First-principles data

crystal, space group, method, result
PVZr, Pnma, r2SCAN, "rms displacement at 298 K (Zr, a) 0.057 Å; rms displacement at 298 K (Zr, b) 0.054 Å; rms displacement at 298 K (Zr, c) 0.055 Å; rms displacement at 298 K (V, a) 0.056 Å; rms displacement at 298 K (V, b) 0.065 Å; rms displacement at 298 K (V, c) 0.054 Å"
CCsEr6I12, R-3, r2SCAN+rVV10, "rms displacement at 298 K (I, c) 0.129 Å; rms displacement at 298 K (I, perpendicular to c) 0.130 Å"
Mg2O4Sn, Pbam, r2SCAN, "rms displacement at 298 K (Mg, a) 0.064 Å; rms displacement at 298 K (Mg, b) 0.080 Å; rms displacement at 298 K (Mg, c) 0.082 Å; rms displacement at 298 K (Sn, a) 0.062 Å; rms displacement at 298 K (Sn, b) 0.052 Å; rms displacement at 298 K (Sn, c) 0.049 Å"
CdCl8Ga2, C2/m, r2SCAN+rVV10, "rms displacement at 298 K (Cd, a) 0.159 Å; rms displacement at 298 K (Cd, b) 0.222 Å; rms displacement at 298 K (Cd, c) 0.146 Å; rms displacement at 298 K (Ga, a) 0.155 Å; rms displacement at 298 K (Ga, b) 0.182 Å; rms displacement at 298 K (Ga, c) 0.143 Å"
Rb2Cd(CO3)2, R-3m, r2SCAN, "rms displacement at 298 K (O, c) 0.176 Å; rms displacement at 298 K (O, perpendicular to c) 0.121 Å"
BaBiO(AsO4), P-1, r2SCAN, "rms displacement at 298 K (As, a) 0.101 Å; rms displacement at 298 K (As, b) 0.089 Å; rms displacement at 298 K (As, c) 0.098 Å; rms displacement at 298 K (O, a) 0.120 Å; rms displacement at 298 K (O, b) 0.119 Å; rms displacement at 298 K (O, c) 0.126 Å"
Zn2Ge2As3P, C2, r2SCAN, "rms displacement at 298 K (Zn, a) 0.104 Å; rms displacement at 298 K (Zn, b) 0.103 Å; rms displacement at 298 K (Zn, c) 0.104 Å; rms displacement at 298 K (Ge, a) 0.084 Å; rms displacement at 298 K (Ge, b) 0.088 Å; rms displacement at 298 K (Ge, c) 0.088 Å"
CaO6SnW, P-31c, r2SCAN, "rms displacement at 298 K (O, c) 0.093 Å; rms displacement at 298 K (O, perpendicular to c) 0.088 Å"
Mg(VO)2(PO4)2, P21/c, r2SCAN+U, "rms displacement at 298 K (P, a) 0.057 Å; rms displacement at 298 K (P, b) 0.059 Å; rms displacement at 298 K (P, c) 0.067 Å; rms displacement at 298 K (O, a) 0.088 Å; rms displacement at 298 K (O, b) 0.081 Å; rms displacement at 298 K (O, c) 0.089 Å"
moganite-type AlO4P, -, r2SCAN, "rms displacement at 298 K (Al, a) 0.084 Å; rms displacement at 298 K (Al, b) 0.089 Å; rms displacement at 298 K (Al, c) 0.092 Å; rms displacement at 298 K (P, a) 0.083 Å; rms displacement at 298 K (P, b) 0.087 Å; rms displacement at 298 K (P, c) 0.091 Å"
CuF6GaK, P21/c, r2SCAN, "rms displacement at 298 K (K, a) 0.173 Å; rms displacement at 298 K (K, b) 0.147 Å; rms displacement at 298 K (K, c) 0.157 Å; rms displacement at 298 K (Cu, a) 0.106 Å; rms displacement at 298 K (Cu, b) 0.106 Å; rms displacement at 298 K (Cu, c) 0.085 Å"
AsCa4OP, I4mm, r2SCAN, "rms displacement at 298 K (Ca, c) 0.104 Å; rms displacement at 298 K (Ca, perpendicular to c) 0.107 Å; rms displacement at 298 K (As, c) 0.077 Å; rms displacement at 298 K (As, perpendicular to c) 0.095 Å; rms displacement at 298 K (P, c) 0.081 Å; rms displacement at 298 K (P, perpendicular to c) 0.100 Å"
NaBaP3O9, P212121, r2SCAN, "rms displacement at 298 K (Na, a) 0.133 Å; rms displacement at 298 K (Na, b) 0.145 Å; rms displacement at 298 K (Na, c) 0.106 Å; rms displacement at 298 K (Ba, a) 0.105 Å; rms displacement at 298 K (Ba, b) 0.097 Å; rms displacement at 298 K (Ba, c) 0.096 Å"
Al2FeO8Te, Cmmm, r2SCAN+U, "rms displacement at 298 K (Te, a) 0.042 Å; rms displacement at 298 K (Te, b) 0.048 Å; rms displacement at 298 K (Te, c) 0.040 Å; rms displacement at 298 K (O, a) 0.065 Å; rms displacement at 298 K (O, b) 0.067 Å; rms displacement at 298 K (O, c) 0.056 Å"
O5Pb2Se, C2/m, r2SCAN, "rms displacement at 298 K (Pb, a) 0.114 Å; rms displacement at 298 K (Pb, b) 0.136 Å; rms displacement at 298 K (Pb, c) 0.118 Å; rms displacement at 298 K (Se, a) 0.094 Å; rms displacement at 298 K (Se, b) 0.126 Å; rms displacement at 298 K (Se, c) 0.114 Å"
ErKO2, R-3m, r2SCAN, "rms displacement at 298 K (K, c) 0.094 Å; rms displacement at 298 K (K, perpendicular to c) 0.109 Å; rms displacement at 298 K (Er, c) 0.074 Å; rms displacement at 298 K (Er, perpendicular to c) 0.059 Å; rms displacement at 298 K (O, c) 0.081 Å; rms displacement at 298 K (O, perpendicular to c) 0.075 Å"
MgHfN2, Pnma, r2SCAN, "rms displacement at 298 K (Mg, a) 0.075 Å; rms displacement at 298 K (Mg, b) 0.065 Å; rms displacement at 298 K (Mg, c) 0.074 Å; rms displacement at 298 K (Hf, a) 0.056 Å; rms displacement at 298 K (Hf, b) 0.054 Å; rms displacement at 298 K (Hf, c) 0.058 Å"
La4O4Se3, Amm2, r2SCAN, "rms displacement at 298 K (Se, a) 0.127 Å; rms displacement at 298 K (Se, b) 0.093 Å; rms displacement at 298 K (Se, c) 0.095 Å"
Au2Cs2S4Sn, Fddd, r2SCAN+rVV10, "rms displacement at 298 K (Sn, a) 0.125 Å; rms displacement at 298 K (Sn, b) 0.129 Å; rms displacement at 298 K (Sn, c) 0.136 Å; rms displacement at 298 K (S, a) 0.136 Å; rms displacement at 298 K (S, b) 0.145 Å; rms displacement at 298 K (S, c) 0.157 Å"
CoF6Ir, R-3, r2SCAN+U, "rms displacement at 298 K (Co, c) 0.090 Å; rms displacement at 298 K (Co, perpendicular to c) 0.091 Å; rms displacement at 298 K (Ir, c) 0.077 Å; rms displacement at 298 K (Ir, perpendicular to c) 0.083 Å; rms displacement at 298 K (F, c) 0.118 Å; rms displacement at 298 K (F, perpendicular to c) 0.113 Å"
LaP3Si, P21/c, r2SCAN, "rms displacement at 298 K (La, a) 0.083 Å; rms displacement at 298 K (La, b) 0.090 Å; rms displacement at 298 K (La, c) 0.092 Å; rms displacement at 298 K (Si, a) 0.086 Å; rms displacement at 298 K (Si, b) 0.089 Å; rms displacement at 298 K (Si, c) 0.081 Å"
Cr2MnS4, C2/m, r2SCAN, "rms displacement at 298 K (Mn, a) 0.084 Å; rms displacement at 298 K (Mn, b) 0.106 Å; rms displacement at 298 K (Mn, c) 0.106 Å; rms displacement at 298 K (Cr, a) 0.078 Å; rms displacement at 298 K (Cr, b) 0.073 Å; rms displacement at 298 K (Cr, c) 0.074 Å"
Ga2Mg2S3Se2, P-3m1, r2SCAN+rVV10, "rms displacement at 298 K (S, c) 0.094 Å; rms displacement at 298 K (S, perpendicular to c) 0.098 Å"
BaCuFS, P4/nmm, r2SCAN, "rms displacement at 298 K (Ba, c) 0.096 Å; rms displacement at 298 K (Ba, perpendicular to c) 0.090 Å; rms displacement at 298 K (Cu, c) 0.129 Å; rms displacement at 298 K (Cu, perpendicular to c) 0.169 Å; rms displacement at 298 K (S, c) 0.109 Å; rms displacement at 298 K (S, perpendicular to c) 0.099 Å"